First-principles data

Compound & Symmetry & Theory & Average frequency weighted by the Ca partial VDOS [cm-1] & Average frequency weighted by the Tc partial VDOS [cm-1] & Average frequency weighted by the O partial VDOS [cm-1] \\
\hline
CaTcO3 & Pnma & DFT-r2SCAN & 210 & 250 & 423 \\